SnxY1−xTe (x = 0.733) (Fm-3m, no. 225), disordered solid solution; r2SCAN+rVV10 (remark: The cell didn't keep the structure that is given, since its atoms moved up to 1.8 Å from their sites and it was strained by 9%, so its values are those of a distorted form); enthalpy of formation: -0.62 eV per atom
delafossite CuInO2 (R-3m), Mg on In's site; r2SCAN with HSE06 band edges; (0/−) charge transition level above the VBM: 0.14 eV; (0/−) charge transition level below the CBM: 1.55 eV
RuP3O9 (P-1, no. 2), (01-1) surface plane, O-terminated, with P beneath, from the bulk band edges; HSE06; ionization potential (IP): 8.70 eV
YAl7N8 (Cm), Al vacancy, site 4b at 0.35 0.25 0.18; r2SCAN with HSE06 band edges (remark: further charges may be stable); (2−/3−) charge transition level above the VBM: 2.44 eV; (2−/3−) charge transition level below the CBM: 2.09 eV
Ca5(BO3)3F (Cm, no. 8), fluorine self-interstitial (F_i); r2SCAN with HSE06 band edges (remark: further charges may be stable); (0/−) charge transition level above the VBM: 1.61 eV; (0/−) charge transition level below the CBM: 4.44 eV
zirconium disilicide (Fddd, no. 70), (111) surface plane, Si-terminated, with Si and Zr beneath; r2SCAN; scalar surface stress ½ Tr f (positive if tensile): 0.0 N/m
rhombohedral aluminum carbide, silicon incorporated on the aluminum sublattice (SiAl), Wyckoff 6c, x = 0, y = 0, z = 0.13, in the chemical potential limit that most favors the defect; r2SCAN with HSE06 band edges (remark: further charges may be stable); E_f(q = +1, EF = E_VBM): -1.16 eV; E_f(q = 0, EF = E_VBM): 0.98 eV
K2AgSbS4 (Pnn2), K vacancy, site 2b at 0 0.5 0.34, in the growth that favours it most; r2SCAN+rVV10 with HSE06 band edges (remark: further charges may be stable); energy of defect formation with the Fermi level at the gap centre: 0.29 eV
YbPd2Ge2 (I4/mmm, no. 139), (101) surface plane, Yb-terminated, with Pd beneath; r2SCAN; E_vac − EF: 2.69 eV
indium bismuthide (P4/nmm, no. 129), Sr at infinite dilution; r2SCAN+rVV10 (remark: it replaces Bi); solution energy referenced to the solute chemical potential at saturation: 0.83 eV; misfit volume ΔV: 4.3 Å³ per solute atom
HgxTi1−xSe (x = 0.633) (P1, no. 1), disordered solid solution; r2SCAN+rVV10 (remark: The cell didn't keep the structure that is given, since its atoms moved up to 3.6 Å from their sites and it was strained by 6%, so its values are those of a distorted form); average Hg–Se bond length: 3.39 angstrom; average Ti–Se bond length: 2.49 angstrom
Ba2CaF6 (Immm, no. 71), calcium self-interstitial (Ca_i), growth conditions giving the lowest defect formation energy; r2SCAN with HSE06 band edges; energy of defect formation with the Fermi level at the gap centre: -3.24 eV